Calculated properties

HSE06-D3(BJ)//r²SCAN+rVV10 run on Si(100)-2×1 with the dangling bond of every dimer atom saturated by one H, etch step H2O2(g) → H2O (near the surface, with no covalent bond to it) + O (on the site's neighbour Si and a further Si), with the surface's Si-Si parted (the first reaction of H2O2 near the Si-Si back bond of (*Si)2(*SiH)SiH; biaxially strained by -2%), 1.14 nm² supercell (remark: its k-points omit Γ, so the gap may be too wide) finished: calculated E_gap (thin slab, incl. surface states, before reaction) = 2.11 eV, position of the slab's highest filled level prior to reaction, with the vacuum level set to zero = -5.29 eV, energy of the lowest unoccupied state of the initial slab, referenced to vacuum = -3.18 eV, calculated E_gap (thin slab, incl. surface states, TS) = 0.92 eV